Computed values

## Ti$_{2}$SiGe$_{3}$ (space group P3m1, No. 156)
MS2 results
calculated smallest direct gap: 0.383 eV

## CsRbMg$_{3}$SiAs$_{4}$ (space group P2, No. 3), +1.5% [010]/[100] shear strain
DFT (PBEsol) results
remark: without LO-TO splitting
highest zone-center phonon frequency: 371 cm⁻¹

## Ti4RuPd (space group P4/mmm), -2% biaxial strain in the (001) plane
HISS results
energy relative to the unstrained cell: 10.14 meV/atom
mean in-plane stress, positive in tension: -5.347 GPa

## cesium palladium selenide Cs$_{2}$PdSe$_{2}$ (space group Immm, No. 71)
DFT (r2SCAN) results
remark: without LO-TO splitting
highest zone-center phonon frequency: 226 cm⁻¹

## Ge$_{2}$Sn$_{2}$Si$_{3}$C (space group Amm2, No. 38)
GFN1-xTB (tight binding) results
highest zone-centre vibration of the computed cell: 502.6 cm⁻¹

## Zn$_{5}$S$_{2}$SeTe$_{2}$ (space group I$\bar{4}$m2, No. 119)
hybrid DFT (HSE06) results
mean electron effective mass: 0.16 electron masses

## BaSrAsI (space group R3m, No. 160)
PET-OMat-S (machine-learned potential) results
volume: 40 Å³ per atom

## Mg$_{3}$N$_{2}$ (magnesium nitride) (space group P6$_{3}$/mmc, No. 194), biaxially strained by -1.5% in the (0001) plane
DFT (r2SCAN) results
remark: without LO-TO splitting
highest zone-center phonon frequency: 684 cm⁻¹

## LuTi$_{2}$AlGa$_{3}$ intermetallic (space group Fmm2, No. 42)
r²SCAN+SOC results
calculated band gap: 0.0 eV

## Ca$_{6}$PtAg intermetallic (space group Amm2, No. 38), under uniaxial strain of +2.25% in the [010] direction, other dimensions fixed
PET-OMAD-S (machine-learned potential) results
energy relative to the unstrained cell: 2.101 meV/atom
uniaxial stress, positive in tension: 0.954 GPa

## LiNbIrTl intermetallic (space group F$\bar{4}$3m, No. 216)
DFT (PBEsol) results
volume: 16 Å³ per atom

## B-tantalum pentoxide
hybrid DFT (HSE06) results
mean distance from Ta to its 6 nearest neighbours: 1.998 Å